* IrIn4 (space group Cmmm): DFT-r2SCAN net magnetic moment μ 0.0 Bohr magnetons per atom